Computed values

Task: estimate the r2SCAN+rVV10//rev-vdW-DF2 result for the decomposition of SiCl₄* to SiCl₃* + Cl* over Co/Si-terminated CoSi(100) in the presence of coadsorbed CH₂CHCH₂ (3.4 nm⁻²) (supercell area of 1.17 nm²) (remark: the same calculation in rev-vdW-DF2 missed its lab check on clean surfaces' barriers; the energy of spin polarization is rev-vdW-DF2's; the layer rearranges into a higher form than its reference, and a lower one may exist; the slab's lower magnetic state isn't used).
Answer: intrinsic activation energy of the surface step, from the adsorbed reactant 1.20 eV and transition-state energy relative to the gas-phase reactant 0.76 eV

Task: estimate the LAK on r2SCAN geometries result for an In atom (bonded to 5 O; 3.62 Å from the defect) at an O vacancy (charge +2; the missing O was bonded to 1 Ga and 2 Zn; nearest metals Zn at 2.3 Å, Zn at 2.4 Å, Ga at 2.5 Å, Zn at 2.9 Å and Ga at 3.0 Å) in amorphous indium gallium zinc oxide with an atomic ratio of In:Ga:Zn = 1:3:6 (remark: such values missed their lab check, which had only other elements; a learned potential made the glass).
Answer: ¹¹⁵In quadrupole coupling C_Q (eQV_zz/h) 171 MHz

Q: What does HSE06 give for a complex of an O vacancy and Zr on the Hf site (V_O–Zr_Hf) in ferroelectric orthorhombic hafnia (charge -1, spin 1/2, on the O site with 4 Hf at a mean 2.18 Å, about C1 symmetry, nucleus: O with 2 Hf at 2.01 to 2.08 Å and 1 Zr at 2.21 Å, 2.21 Å from the atom with the most spin) (remark: the electron may be partly the host's own)?
A: The ¹⁷O Fermi contact term is -8.46 MHz, the ¹⁷O anisotropic hfi parameter (A∥ − a)/2 is -3.85 MHz, the ¹⁷O quadrupole coupling constant is 1.90 MHz, the ηQ is 0.57, the ∫(ρ↑ − ρ↓) dV over the atom's Voronoi cell is 0.053 electrons and the PAW-sphere s spin population of the atom is 0.001 electrons.

Q: What does r2SCAN + T-matrix and Boltzmann transport give for interstitial B in wurtzite BeO (P63mc) (charge +3, no free-carrier scattering, 1e20 defects/cm³, averaged over directions) (remark: this method missed its lab check on dopants that give free carriers; the defect's scattering is probably a little low)?
A: The κL reduction at 300 K is 60 % and the additional thermal resistivity at 300 K is 4.2 m K/kW.